Simulation summary

[PBEsol] Cd1 Ge1 O4 Zn1 [Imma], (010) in-plane biaxial strain of +0.5%: CBM effective mass = 0.19 m₀
[PBE] ScIn2AlO6 [R3]: CBM effective mass = 0.32 m₀
[PBE] Al1 Bi2 Fe1 O6 [R3] (remark: doubtful): CBM effective mass = 7.55 m₀
[GFN1-xTB (tight binding)] ordered WS0.25Se1.75 [Pm], (001) in-plane biaxial strain of -0.5% (remark: doubtful): CBM effective mass = 0.55 m₀
[PBE] octalithium plumbate [R-3]: CBM effective mass = 0.67 m₀
[LDA] ordered Ga0.5Al0.5As [Pmc21]: CBM effective mass = 0.07 m₀
[GLLB-SC] Ba2 O6 Ti1 Zr1 [Pmm2], under 6 GPa pressure (remark: doubtful): CBM effective mass = 1.44 m₀
[PBEsol] ringwoodite (dimagnesium silicate), -0.8% uniaxial strain parallel to [110]: CBM effective mass = 0.39 m₀
[r²SCAN] Sr2HfTiO6 [Amm2], +3% biaxial strain in the (001) plane (remark: doubtful): CBM effective mass = 2.98 m₀
[PBEsol] Al8 As1 P1 Sb6 [Amm2], under +1.8% shear between [001] and [100]: CBM effective mass = 0.18 m₀
[PBE] B4 N3 P1 [Cm], under +1.2% shear between [010] and [100]: CBM effective mass = 0.45 m₀
[LAK] Ruddlesden-Popper Sr2TiO4 [I4/mmm], -2% biaxial strain in the (110) plane (remark: doubtful): CBM effective mass = 0.69 m₀